First-principles data

a-Fe62Co28Zr10 by r²SCAN (remark: a learned potential made the glass; some cells are partly ordered) -> density 7.84 g/cm³
melt-quenched amorphous Si0.78La0.22O1.57N0.21 by a learned potential -> density 3.322 g/cm³, number density 69.117 atoms/nm³, mean coordination of the cations 4.609
a-Fe74Si14Zr12 by r²SCAN (remark: a learned potential made the glass) -> density 7.086 g/cm³, mean coordination 12.435, mean bond length 2.656 Å, formation energy -0.076 eV/atom
melt-quenched amorphous Si0.52Y0.25Sr0.23O1.52N0.08 by a learned potential -> density 3.668 g/cm³, number density 69.772 atoms/nm³, mean coordination of the cations 5.332
melt-quenched amorphous SiO2-P2O5 (molar ratio 85.7:14.3) by r²SCAN+rVV10 (remark: a learned potential made the glass) -> density 2.26 g/cm³
melt-quenched amorphous Al2O3-SiO2-TiO2 (molar ratio 29.9:57.1:13) by a learned potential -> density 2.532 g/cm³, number density 72.990 atoms/nm³, mean coordination of the cations 4.208
melt-quenched amorphous Te60Se34Ge6 by r²SCAN+rVV10 (remark: a learned potential made the glass) -> density 5.21 g/cm³
melt-quenched amorphous SiO2-doped Ta2O5 (9.5 mol% SiO2) by r²SCAN+rVV10 (remark: a learned potential made the glass) -> density 7.21 g/cm³
melt-quenched amorphous SnO2-Ga2O3-WO3 (molar ratio 61.8:21.2:17) by r²SCAN+rVV10 (remark: a learned potential made the glass) -> density 6.307 g/cm³, Young's modulus 103.087 GPa, mean coordination of the cations 5.405, mean bond length 1.985 Å, formation energy -1.890 eV/atom
melt-quenched amorphous Te37Se32Ge31 by r²SCAN+rVV10 (remark: a learned potential made the glass) -> density 4.90 g/cm³
melt-quenched amorphous Te60Ge23Sb17 by a learned potential -> density 5.720 g/cm³, number density 30.224 atoms/nm³, mean coordination 3.042
melt-quenched amorphous SnO2-In2O3-MgO (molar ratio 59:20.5:20.5) by r²SCAN+rVV10 (remark: a learned potential made the glass) -> density 6.21 g/cm³
amorphous B57Mg19Al18Si6 oxide by r²SCAN+rVV10 (remark: a learned potential made the glass) -> density 2.373 g/cm³, Young's modulus 61.632 GPa, mean coordination of the cations 3.748, mean bond length 1.651 Å, formation energy -2.757 eV/atom
melt-quenched amorphous Zn0.5In0.29Ga0.21O1.25 by r²SCAN+rVV10 (remark: a learned potential made the glass) -> density 5.90 g/cm³
melt-quenched amorphous Ge27.27Sb18.18Te54.55 by r²SCAN+rVV10 (remark: a learned potential made the glass) -> density 5.63 g/cm³
melt-quenched amorphous Ta2O5-La2O3 (molar ratio 53:47) by r²SCAN+rVV10 (remark: a learned potential made the glass) -> density 7.343 g/cm³, Young's modulus 84.218 GPa, mean coordination of the cations 6.615, mean bond length 2.265 Å, formation energy -3.429 eV/atom
melt-quenched amorphous Se55Ge25Te20 by r²SCAN+rVV10 (remark: a learned potential made the glass) -> density 4.43 g/cm³
melt-quenched amorphous Ge48Se38Te14 by r²SCAN+rVV10 (remark: a learned potential made the glass) -> density 4.97 g/cm³
melt-quenched amorphous Te45Se24Ge22Sb9 by r²SCAN+rVV10 (remark: a learned potential made the glass) -> density 5.20 g/cm³
a-Fe83B12P5 by r²SCAN (remark: a learned potential made the glass) -> density 7.30 g/cm³
melt-quenched amorphous Hf0.51Zr0.49O1.85N0.1 by r²SCAN+rVV10 (remark: a learned potential made the glass) -> density 7.529 g/cm³, Young's modulus 152.673 GPa, mean coordination of the cations 6.466, mean bond length 2.126 Å, formation energy -3.570 eV/atom
amorphous Hf58Y20Nb16Zr6 oxide by r²SCAN+rVV10 (remark: a learned potential made the glass) -> density 7.72 g/cm³
melt-quenched amorphous SiO2-B2O3-TiO2 (molar ratio 59.2:18.3:22.5) by r²SCAN+rVV10 (remark: a learned potential made the glass) -> density 2.37 g/cm³
amorphous Ti53Hf27Mg20 oxide by r²SCAN+rVV10 (remark: a learned potential made the glass) -> density 5.459 g/cm³, Young's modulus 126.571 GPa, mean coordination of the cations 5.767, mean bond length 2.014 Å, formation energy -3.378 eV/atom
melt-quenched amorphous La2O3-Al2O3-HfO2-Nb2O5 (molar ratio 35.8:19.2:33.3:11.7) by r²SCAN+rVV10 (remark: a learned potential made the glass) -> density 6.115 g/cm³, Young's modulus 95.898 GPa, mean coordination of the cations 6.138, mean bond length 2.235 Å, formation energy -3.530 eV/atom
melt-quenched amorphous Si0.54Zr0.25Al0.21O0.74N0.77 by r²SCAN+rVV10 (remark: a learned potential made the glass) -> density 3.62 g/cm³
a-Zr50B31Al19 by r²SCAN (remark: a learned potential made the glass) -> density 5.44 g/cm³
melt-quenched amorphous SiO2-Al2O3-TiO2-P2O5 (molar ratio 44.7:19.9:31.1:4.3) by r²SCAN+rVV10 (remark: a learned potential made the glass) -> density 2.85 g/cm³
amorphous Co84B8P8 by r²SCAN (remark: a learned potential made the glass) -> density 8.361 g/cm³, mean coordination 12.2, mean bond length 2.453 Å, formation energy 0.009 eV/atom
a-B10Co80Si10 by r²SCAN (remark: a learned potential made the glass) -> density 8.156 g/cm³, mean coordination 12.28, mean bond length 2.451 Å, formation energy -0.010 eV/atom
melt-quenched amorphous CaO-Al2O3-SiO2 (molar ratio 49.1:22.7:28.2) by r²SCAN+rVV10 (remark: a learned potential made the glass) -> density 2.91 g/cm³
amorphous Ga59Sn41 oxide by r²SCAN+rVV10 (remark: a learned potential made the glass) -> density 5.949 g/cm³, Young's modulus 127.641 GPa, mean coordination of the cations 5.166, mean bond length 1.976 Å, formation energy -1.889 eV/atom